Calculated properties

When germanium substituting for zinc together with added hydrogen near the amorphous Al2O3/amorphous InGaZn4O7 interface (in the amorphous InGaZn4O7, 2.3 Å away from interface 1) is calculated with HISS (remark: one site in one model; shallow levels aren't counted; includes a wider rearrangement of the stack; its depth differs with its charge), the equilibrium charge state for E_F = E_VBM of a-InGaZn4O7 is 3 e and the defect charge state with the Fermi level at the conduction band edge of amorphous InGaZn4O7 is 1 e.